Compound  Theory  Remark  Result
amorphous Dy2Mg2O5/GaN interface  r2SCAN with hybrid band edges  a learned potential made the glass; this method failed a lab check: barrier for electrons; 4f levels left out  ΔEc (insulator relative to the semiconductor) 1.239 eV
Mo(100)/1L-ZrS2 contact  r2SCAN+rVV10 with HSE06 band edges  the sheet didn't stay whole; this method failed a lab check: a barrier's change between two contacts, against spectra  electron injection barrier 0.598 eV; hole injection barrier 1.389 eV
BeTe(110) with a Nb6C5 overlayer  r2SCAN with HSE06 band edges  this method failed its lab check  electron injection barrier 1.69 eV; hole injection barrier 0.72 eV
P6/mmm TiB2(10-11) on F-43m TiCoSb(110)  r2SCAN+rVV10 with HSE06 band edges  this method failed a lab check: a barrier's change between two metals on one substrate  electron injection barrier 0.66 eV; hole injection barrier 0.74 eV
Si(110) with a CoSi2 overlayer, with interfacial H  r2SCAN with HSE06 band edges  this method failed its lab check  electron injection barrier 0.59 eV; hole injection barrier 0.53 eV
AlGaN2(0001) with a PtCoO2 overlayer  r2SCAN with HSE06 band edges  this method failed its lab check  electron injection barrier 1.05 eV; hole injection barrier 3.14 eV
orthorhombic Hf3AlN(001) contact to orthorhombic SrN6(001)  r2SCAN+rVV10 with HSE06 band edges  this method failed a lab check: a barrier's change between two metals on one substrate  electron injection barrier 1.77 eV; hole injection barrier 3.14 eV
ZnTe(110) with a Mg overlayer  r2SCAN with HSE06 band edges  this method failed a lab check: a barrier's change between two contacts on one III–V crystal; this method failed a lab check: a barrier's change between two nitrides or other such compounds on Si or Ge  electron injection barrier 0.79 eV; hole injection barrier 1.17 eV
CaAu5 on GaN(0001)  r2SCAN with HSE06 band edges  this method failed its lab check  electron injection barrier 1.23 eV; hole injection barrier 1.92 eV
ZnO(10-10) with an IrSn overlayer  r2SCAN with HSE06 band edges  this method failed its lab check  electron injection barrier -0.01 eV; hole injection barrier 2.51 eV
4H-SiC(000-1) with a HfB2 overlayer  r2SCAN with HSE06 band edges  this method failed its lab check  electron injection barrier 0.24 eV; hole injection barrier 2.89 eV
W(110)/wurtzite-type AlN(11−20)  r2SCAN+rVV10 with HSE06 band edges  -  electron injection barrier 2.67 eV